crystal & symmetry & functional & formation enthalpy [eV/atom] & experiment \\
\hline
CuBiTeSe & No. 160 & r2SCAN & -0.23 & - \\
NiO$_2$ & No. 227 & r2SCAN+U+rVV10 & -0.66 & - \\
WVMg$_2$O$_6$ & No. 1 & r2SCAN+U & -2.59 & - \\
rocksalt MgSe & No. 225 & r2SCAN+rVV10 & -1.47 & formation enthalpy -272 kJ/mol (NaCl type (B1), 298 K) \\
zincblende LaN & - & HSE06 & -1.29 & LaN (NaCl type, Fm-3m): formation enthalpy -72 kcal/mol \\
Bi4Ti3O12 & I-43d & r2SCAN+U & -2.28 & - \\
TaTiCaLiO$_6$ & No. 86 & r2SCAN & -3.18 & - \\
ZnMn2WN4 & P-42m & HSE06 & -0.45 & - \\
Mo$_3$Al$_2$O$_{12}$ & No. 230 & r2SCAN & -2.38 & - \\
V$_2$Ga$_2$PtTe$_7$ & No. 156 & r2SCAN+D4 & -0.48 & - \\
ternary skutterudite Ge$_3$Ir$_2$Se$_3$ & - & r2SCAN & -0.52 & - \\
Bi$_3$Rh$_2$CoHf$_3$ & No. 119 & r2SCAN & -0.59 & - \\